Relaxed structures from a DFT study of Al(N(CH3)2)3 adsorbed on Al-terminated RuAl(100) precovered with 2.5 (Cp) per nm²

They can include metastable forms and reference structures, such as a clean host or a free molecule. Learned potentials proposed many of the starting structures, and made any amorphous part.

A slab (Al73C26H38N3Ru54), relaxed in rev-vdW-DF2 with the first 72 atoms held:
194
Lattice="12.6974 0 0 0 12.6974 0 0 0 35" pbc="T T F"
Al 0 0 6
Al 4.233 0 6
Al 8.465 0 6
Al 2.116 2.116 6
Al 6.349 2.116 6
Al 10.581 2.116 6
Al 0 4.233 6
Al 4.233 4.233 6
Al 8.465 4.233 6
Al 2.116 6.349 6
Al 6.349 6.349 6
Al 10.581 6.349 6
Al 0 8.465 6
Al 4.233 8.465 6
Al 8.465 8.465 6
Al 2.116 10.581 6
Al 6.349 10.581 6
Al 10.581 10.581 6
Ru 2.116 0 7.496
Ru 6.349 0 7.496
Ru 10.581 0 7.496
Ru 0 2.116 7.496
Ru 4.233 2.116 7.496
Ru 8.465 2.116 7.496
Ru 2.116 4.233 7.496
Ru 6.349 4.233 7.496
Ru 10.581 4.233 7.496
Ru 0 6.349 7.496
Ru 4.233 6.349 7.496
Ru 8.465 6.349 7.496
Ru 2.116 8.465 7.496
Ru 6.349 8.465 7.496
Ru 10.581 8.465 7.496
Ru 0 10.581 7.496
Ru 4.233 10.581 7.496
Ru 8.465 10.581 7.496
Al 0 0 8.993
Al 4.233 0 8.993
Al 8.465 0 8.993
Al 2.116 2.116 8.993
Al 6.349 2.116 8.993
Al 10.581 2.116 8.993
Al 0 4.233 8.993
Al 4.233 4.233 8.993
Al 8.465 4.233 8.993
Al 2.116 6.349 8.993
Al 6.349 6.349 8.993
Al 10.581 6.349 8.993
Al 0 8.465 8.993
Al 4.233 8.465 8.993
Al 8.465 8.465 8.993
Al 2.116 10.581 8.993
Al 6.349 10.581 8.993
Al 10.581 10.581 8.993
Ru 2.116 0 10.489
Ru 6.349 0 10.489
Ru 10.581 0 10.489
Ru 0 2.116 10.489
Ru 4.233 2.116 10.489
Ru 8.465 2.116 10.489
Ru 2.116 4.233 10.489
Ru 6.349 4.233 10.489
Ru 10.581 4.233 10.489
Ru 0 6.349 10.489
Ru 4.233 6.349 10.489
Ru 8.465 6.349 10.489
Ru 2.116 8.465 10.489
Ru 6.349 8.465 10.489
Ru 10.581 8.465 10.489
Ru 0 10.581 10.489
Ru 4.233 10.581 10.489
Ru 8.465 10.581 10.489
Al 4.224 0.003 11.965
Al 12.687 0.011 11.973
Al 2.12 2.113 11.965
Al 6.342 2.129 11.962
Al 10.586 2.102 11.959
Al 0.005 4.23 11.959
Al 4.242 4.22 11.96
Al 8.453 4.24 11.959
Al 6.352 6.343 11.96
Al 2.101 6.36 11.96
Al 10.59 6.353 11.958
Al 4.238 8.475 11.963
Al 8.463 8.475 11.977
Al 12.693 8.459 11.964
Al 2.128 10.575 11.968
Al 6.349 10.575 11.97
Al 10.571 10.586 11.969
Al 8.483 12.68 11.972
Ru 6.364 0.022 13.466
Ru 8.45 2.109 13.498
Ru 10.581 4.23 13.495
Ru 2.134 4.253 13.498
Ru 4.207 6.326 13.469
Ru 8.462 6.374 13.523
Ru 2.115 8.465 13.538
Ru 6.376 8.466 13.539
Ru 10.553 8.463 13.531
Ru 0.016 10.605 13.483
Ru 2.112 12.678 13.521
Ru 0.002 2.086 13.551
Ru 4.252 2.148 13.55
Ru 6.332 4.204 13.552
Ru 0.03 6.351 13.565
Ru 4.211 10.58 13.565
Ru 8.467 10.563 13.575
Ru 10.569 12.692 13.573
Al 2.136 2.12 14.738
Al 0.013 4.215 14.747
Al 8.457 4.243 14.744
Al 6.308 6.334 14.742
Al 4.275 0.02 14.761
Al 10.56 2.12 14.758
Al 10.593 6.345 14.755
Al 4.25 8.423 14.757
Al 12.681 8.508 14.757
Al 6.34 10.617 14.783
Al 10.609 10.569 14.793
Al 6.36 2.078 14.942
Al 4.228 4.278 14.926
Al 2.162 6.367 14.91
Al 2.079 10.564 14.912
Al 8.413 12.694 14.869
Al 12.696 12.651 14.931
Al 8.457 8.479 15.056
H 8.446 6.973 16.952
C 6.577 1.825 17.142
C 8.453 8.06 17.134
H 2.375 0.009 17.193
C 7.825 1.1 17.225
H 8.812 1.561 17.236
H 1.872 4.275 17.19
C 2.687 4.995 17.228
C 1.558 11.99 17.235
C 0.171 12.316 17.238
C 4.074 4.67 17.25
C 2.547 6.4 17.296
C 1.696 10.585 17.311
C 5.543 0.857 17.425
H 6.503 2.885 17.401
C 7.545 12.442 17.434
H 12.475 0.615 17.451
H 4.459 3.676 17.483
C 4.783 5.904 17.48
H 1.608 6.926 17.475
C 3.864 6.947 17.492
C 0.376 10.041 17.499
H 2.633 10.058 17.499
C 12.156 11.084 17.463
H 4.486 1.096 17.552
H 5.858 5.993 17.646
H 10.652 8.345 17.593
H 6.263 8.405 17.612
H 11.079 10.991 17.6
H 8.272 11.644 17.577
C 6.126 12.297 17.556
H 4.086 7.999 17.676
H 0.146 8.989 17.674
C 7.304 8.632 17.837
C 9.621 8.61 17.822
H 5.603 11.362 17.758
C 7.757 9.494 18.808
C 9.195 9.49 18.793
H 7.14 10.105 19.467
H 9.832 10.082 19.45
H 8.878 7.178 21.035
H 11.316 8.711 21.231
H 0.108 9.657 21.488
H 9.633 4.906 21.786
H 11.215 10.413 21.759
C 11.784 9.467 21.877
C 8.826 7.441 22.111
H 8.99 8.525 22.194
H 7.79 7.232 22.447
C 9.582 5.273 22.832
N 9.798 6.706 22.902
H 8.585 4.984 23.225
N 11.814 9.024 23.259
H 10.343 4.731 23.412
Al 11.13 7.468 23.82
H 0.801 10.19 23.837
C 12.447 9.995 24.132
H 11.919 10.97 24.106
H 1.041 7.485 25.037
H 12.448 9.645 25.174
N 11.811 6.655 25.26
H 1.021 5.835 25.71
C 0.487 6.807 25.702
H 10.02 5.662 25.771
H 11.502 4.726 26.109
C 11.063 5.745 26.108
H 0.547 7.216 26.731
H 11.05 6.091 27.161

A slab (Al73C26H38N3Ru54), relaxed in rev-vdW-DF2 with the first 72 atoms held:
194
Lattice="12.6974 0 0 0 12.6974 0 0 0 35" pbc="T T F"
Al 0 0 6
Al 4.233 0 6
Al 8.465 0 6
Al 2.116 2.116 6
Al 6.349 2.116 6
Al 10.581 2.116 6
Al 0 4.233 6
Al 4.233 4.233 6
Al 8.465 4.233 6
Al 2.116 6.349 6
Al 6.349 6.349 6
Al 10.581 6.349 6
Al 0 8.465 6
Al 4.233 8.465 6
Al 8.465 8.465 6
Al 2.116 10.581 6
Al 6.349 10.581 6
Al 10.581 10.581 6
Ru 2.116 0 7.496
Ru 6.349 0 7.496
Ru 10.581 0 7.496
Ru 0 2.116 7.496
Ru 4.233 2.116 7.496
Ru 8.465 2.116 7.496
Ru 2.116 4.233 7.496
Ru 6.349 4.233 7.496
Ru 10.581 4.233 7.496
Ru 0 6.349 7.496
Ru 4.233 6.349 7.496
Ru 8.465 6.349 7.496
Ru 2.116 8.465 7.496
Ru 6.349 8.465 7.496
Ru 10.581 8.465 7.496
Ru 0 10.581 7.496
Ru 4.233 10.581 7.496
Ru 8.465 10.581 7.496
Al 0 0 8.993
Al 4.233 0 8.993
Al 8.465 0 8.993
Al 2.116 2.116 8.993
Al 6.349 2.116 8.993
Al 10.581 2.116 8.993
Al 0 4.233 8.993
Al 4.233 4.233 8.993
Al 8.465 4.233 8.993
Al 2.116 6.349 8.993
Al 6.349 6.349 8.993
Al 10.581 6.349 8.993
Al 0 8.465 8.993
Al 4.233 8.465 8.993
Al 8.465 8.465 8.993
Al 2.116 10.581 8.993
Al 6.349 10.581 8.993
Al 10.581 10.581 8.993
Ru 2.116 0 10.489
Ru 6.349 0 10.489
Ru 10.581 0 10.489
Ru 0 2.116 10.489
Ru 4.233 2.116 10.489
Ru 8.465 2.116 10.489
Ru 2.116 4.233 10.489
Ru 6.349 4.233 10.489
Ru 10.581 4.233 10.489
Ru 0 6.349 10.489
Ru 4.233 6.349 10.489
Ru 8.465 6.349 10.489
Ru 2.116 8.465 10.489
Ru 6.349 8.465 10.489
Ru 10.581 8.465 10.489
Ru 0 10.581 10.489
Ru 4.233 10.581 10.489
Ru 8.465 10.581 10.489
Al 8.458 0.001 11.961
Al 2.092 2.097 11.974
Al 6.364 2.113 11.953
Al 10.596 2.132 11.984
Al 4.233 4.25 11.953
Al 8.469 4.233 11.969
Al 12.687 4.205 11.961
Al 6.35 6.348 11.964
Al 10.558 6.34 11.963
Al 2.133 6.359 11.954
Al 0 8.484 11.957
Al 4.226 8.459 11.965
Al 8.465 8.464 11.956
Al 2.111 10.594 11.986
Al 6.341 10.587 11.96
Al 10.597 10.585 11.964
Al 0.011 12.696 11.984
Al 4.231 12.685 11.965
Ru 4.224 2.131 13.443
Ru 12.675 6.349 13.43
Ru 6.375 0.003 13.548
Ru 10.567 0.023 13.483
Ru 8.469 2.1 13.529
Ru 2.118 4.224 13.49
Ru 6.332 4.231 13.514
Ru 2.098 8.49 13.527
Ru 6.348 8.465 13.509
Ru 10.585 8.466 13.505
Ru 4.207 10.585 13.539
Ru 8.468 10.599 13.524
Ru 0.019 2.132 13.599
Ru 10.583 4.219 13.559
Ru 4.226 6.317 13.568
Ru 8.488 6.355 13.559
Ru 0.037 10.545 13.59
Ru 2.119 12.686 13.572
Al 2.059 6.353 14.737
Al 4.247 0.046 14.777
Al 6.3 2.121 14.768
Al 8.453 4.221 14.758
Al 0.02 4.295 14.804
Al 6.358 6.344 14.775
Al 4.219 8.451 14.751
Al 8.474 8.49 14.76
Al 6.332 10.582 14.764
Al 10.599 10.606 14.758
Al 12.672 12.685 14.787
Al 2.189 2.123 14.898
Al 10.591 2.082 14.922
Al 4.202 4.171 14.886
Al 10.638 6.355 14.876
Al 12.678 8.378 14.869
Al 8.511 12.696 14.916
Al 2.139 10.601 15.066
H 1.955 9.115 16.9
C 2.205 10.159 17.143
H 8.287 2.146 17.227
C 2.786 2.551 17.152
C 3.625 3.734 17.174
C 11.105 6.922 17.184
C 12.341 7.667 17.221
C 8.907 0.001 17.292
C 9.083 1.406 17.259
C 10.475 1.691 17.276
H 3.267 4.755 17.313
H 10.112 7.359 17.285
C 3.636 1.436 17.376
H 1.713 2.551 17.362
C 4.954 3.305 17.407
C 11.422 5.558 17.378
C 0.686 6.732 17.442
H 12.41 8.735 17.439
H 3.3 0.406 17.49
C 11.157 0.438 17.467
C 4.965 1.891 17.497
H 10.908 2.669 17.488
H 5.814 3.963 17.526
H 10.694 4.753 17.46
C 0.132 5.433 17.496
H 4.428 9.897 17.543
C 10.213 12.116 17.473
H 7.96 12.191 17.483
H 12.233 0.326 17.606
H 1.733 6.988 17.616
H 10.41 11.052 17.625
H 5.833 1.264 17.7
H 0.677 4.517 17.722
H 0.164 10.936 17.742
C 3.482 10.356 17.833
C 1.235 10.911 17.937
C 3.288 11.203 18.899
C 1.893 11.56 18.957
H 4.057 11.572 19.577
H 1.446 12.238 19.684
H 7.18 6.467 21.646
H 6.018 5.13 21.843
H 5.428 8.144 22.276
C 6.733 5.778 22.391
H 4.256 6.812 22.433
H 7.54 5.139 22.778
C 5.036 7.38 22.978
N 6.087 6.507 23.466
H 4.545 7.907 23.808
H 6.267 3.606 24.363
H 7.898 3.042 24.82
H 6.481 9.204 24.821
C 6.973 3.52 25.202
Al 6.535 6.349 25.192
N 7.24 4.819 25.791
H 6.531 2.822 25.941
C 6.286 9.113 25.899
H 5.316 9.608 26.112
N 6.283 7.721 26.31
H 7.067 9.691 26.432
H 9.118 4.284 26.626
C 8.147 4.73 26.92
H 8.352 5.726 27.339
H 7.734 4.098 27.732
C 6.052 7.573 27.735
H 6.033 6.512 28.022
H 5.082 8.019 28.037
H 6.838 8.074 28.335
